1. interstitial O in amorphous InGaZnO4 of low density (4.75 g/cm³), at a site where it rests at charge 0 as a peroxide ion, with O bonded to Ga at 1.84 Å, and O bonded to Zn at 1.90 Å, In at 2.18 Å: DD-PBE0 (remark: a learned potential made the glass; not checked against measurements, and a related check on crystals missed; a single hole may be bound too weakly; one site in one model) effective correlation energy U -0.79 eV
2. m-ZrO2 (P21/c), clamped to the polar phase's (111) plane at +3% biaxial strain, in its own lowest orientation: HSE06 on r²SCAN+rVV10 geometries (remark: not checked against measurements) highest filled level relative to the polar Pca21 film's (aligned at the anions) -0.19 eV, lowest empty level relative to the polar Pca21 film's (aligned at the anions) -0.20 eV
3. hydroxylated m-HfO2(-111) slab with 2.3 singly coordinated and 2.3 bridge-bonded OH groups per nm² of surface, surface O atom (bonded to 3 Hf, and to Sn of the adsorbate; 1.1 Å below the adsorbate-free surface's top heavy atom) beside reacted Sn(NMe2)4 (turned into C8H25N4Sn (with H from the slab, on Hf and O)), coverage 0.76 per nm²: r²SCAN on r²SCAN+rVV10 geometries (remark: other products may be lower) Bader charge of O (ground state) -1.35 e, Bader charge of O (with the core hole, counting its charge) -0.83 e
4. Ag6 cluster adsorbed on Si(111) with 1 ML H (H to top Si atom ratio of 1:1): r²SCAN+rVV10 (remark: this method missed its lab check; reactions weren't searched for, so a lower one may exist) energy of a form that breaks surface bonds, relative to the lowest intact form -0.62 eV
5. [Y(C5H7O2)(H2O)6]2+ cation in aqueous media, dodecahedral, singlet, ligand bound by 2 carbonyl O; ligand, in any protonation state: acetylacetonate: ωB97M-V/SMD//B3LYP-D4 with no outer waters lowest Wiberg bond order from Y to the ligand's carbonyl O 0.41, highest Wiberg bond order from Y to the ligand's carbonyl O 0.44, lowest Wiberg bond order from Y to water 0.28, highest Wiberg bond order from Y to water 0.31
6. substitutional Br impurity at a lattice site 1.8 Å beneath the (100) surface of Ir, Br relaxes off the site: RPBE on rescaled rev-vdW-DF2 geometries (remark: the same calculation in rev-vdW-DF2 missed its lab check on pure metals; the real surface reconstructs, unlike this one; metastable, as the impurity lies over 1 eV lower away from the site) substitution energy (Br taken from gaseous HBr minus ½ H2, Ir returned to solid Ir) 4.34 eV, segregation energy (from the like site 3.8 Å deep, negative if this site is favored) -0.99 eV
7. Ru(chd)(CO)3 adsorbed on Ru(0001) precovered with 7.5 CO per nm², 1.59 nm² cell, chd: 1,3-cyclohexadiene: rev-vdW-DF2 (remark: this method missed its lab check on clean surfaces) adsorption energy (negative if bound) -3.39 eV, change in adsorption energy from the clean surface (positive if weaker) 0.34 eV
8. Se–Br bond scission on electron attachment to gas-phase SeBr giving Se⁻ and neutral Br: CCSD(T)//ωB97X-D3(BJ) (remark: not checked against measurements) thermochemical threshold energy at 0 K 0.25 eV
9. Hf2PbC [P63/mmc]: PBEsol + Boltzmann transport (remark: the same calculation in r2SCAN missed its lab check) phonon-limited resistivity at 373 K (along a) 15.2 μΩ cm, phonon-limited resistivity at 373 K (along c) 55.9 μΩ cm, phonon-limited resistivity at 373 K (averaged over directions) 20.1 μΩ cm
10. distorted cubic TaN(100) without adsorbates, Si atom (in H4NSi2; bonded to 3 H and N) of reacted trisilylamine (split into SiH2 (on N and Ta), 3 × H (on Ta) and H4NSi2 (on N and Ta)), coverage 0.65 per nm²: RPBE ΔSCF on r²SCAN+rVV10 geometries (remark: its lab check passed, but had no case like this; the thin slab distorts; the surface is metastable, as it has a lower form; the slab is probably too thin, so it may be 0.4 eV off; other products may be lower) core-level Si 2p3/2 binding energy (from the Fermi level, calibrated to one measured line) 101.35 eV
11. 4H-SiC(0001) surface with one OH bonded to each topmost Si atom, C atom (in C5H9N2, which has no bond to the surface; bonded to H, C and N; one of 2 alike) of reacted 1,3-dimethylimidazol-2-ylidene (turned into C5H9N2 (with H from the slab, with no bond to the surface)), coverage 1.02 per nm²: r²SCAN ΔSCF on r²SCAN+rVV10 geometries (remark: not checked against measurements; an idealized termination; other products may be lower) core-level C 1s binding-energy shift (relative to C bonded to H, C and N in gaseous IMe) 1.57 eV, initial-state part of the C 1s shift (relative to C bonded to H, C and N in gaseous IMe) 2.48 eV, final-state (screening) part of the C 1s shift (relative to C bonded to H, C and N in gaseous IMe) -0.91 eV
12. amorphous InZnO_x (In/Zn = 1/3), O atom (of those within 4 Å) whose 1s level changes most at an O vacancy (charge 0): LAK ΔSCF on r²SCAN geometries (remark: not checked against measurements; a learned potential made the glass; most sites may ionize in a larger cell; some sites aren't minima in HSE06; some sites include a lasting rearrangement of the glass) core-level O 1s binding-energy shift (relative to its element's mean in the defect-free film, mean over 16 sites) -0.15 eV, core-level O 1s binding-energy shift (relative to its element's mean in the defect-free film, lowest of 16 sites) -0.85 eV, core-level O 1s binding-energy shift (relative to its element's mean in the defect-free film, highest of 16 sites) 0.49 eV, scatter (1σ) of the core-level O 1s binding-energy shift (over 16 sites) 0.32 eV, core-level O 1s binding-energy shift (relative to its element's mean in the defect-free film, mean over the 3 sites where it's bonded to 3 In and 1 Zn) -0.36 eV, core-level O 1s binding-energy shift (relative to its element's mean in the defect-free film, mean over the 8 sites where it's bonded to 1 In and 3 Zn) -0.06 eV
13. amorphous SiO2 surface bearing 4.1 OH groups per nm², reaction O-H* + MoCl5 → O-MoCl4* + HCl at a full inhibitor layer of methanesulfonic acid (bound by MeSO3H + OH* → CH3SO3* + H2O; 3.4 per nm²), less one molecule per cell,, 1.45 nm² cell: HSE06-D3(BJ)//r²SCAN+rVV10 (remark: not checked against measurements; an unconfirmed saddle; one patch of a glass that a learned potential made; the slab has a lower form) transition-state energy (relative to the separated reactants) 0.84 eV, activation barrier (from the adsorbed state) 1.84 eV, shift of the transition-state energy by the inhibitor (inhibited less uninhibited surface, each at its best site) 1.34 eV
14. elementary step CH3CH* + * → CH3C* + H* on Mo3Si(110) with Si termination: optB88-vdW//rev-vdW-DF2 (remark: not checked against measurements) reaction energy (each species adsorbed separately) 0.33 eV
15. reaction 2 Ni(tmeda)Cl2(g) + 8/7 SiH3CH3(g) → Ni2Si(s) + 2 tmeda(g) + 1/7 SiCl4(g) + 8/7 CH3(g) + 24/7 HCl(g), tmeda: tetramethylethylenediamine: RPBE//rev-vdW-DF2 (remark: this method missed its lab check, putting depositions too far uphill) electronic reaction energy 1.03 eV, reaction free energy with each gas at 1 bar (200 °C) -2.00 eV, reaction free energy with each gas at 1 bar (300 °C) -2.55 eV, reaction free energy with each gas at 1 bar (400 °C) -3.11 eV
16. appearance of H⁺ from gaseous BH3(AsH3) under electron impact (co-products: BH2(AsH3) + 2 e⁻): B2GP-PLYP-D3(BJ)//ωB97X-D3(BJ) (remark: not checked against measurements) thermochemical threshold energy at 0 K 17.56 eV